DFT results

monoclinic HfO2 (space group P21/c), interstitial Ru, charge +1, spin 1/2, about Ci symmetry, nucleus: O with 4 Hf at 2.15 to 2.28 Å, 2.67 Å from the atom with the most spin, mean of 2 alike / DD-PBE0 on HSE06 geometries (remark: the sign means little, as η is near 1) / ¹⁷O quadrupole coupling constant 1.12 MHz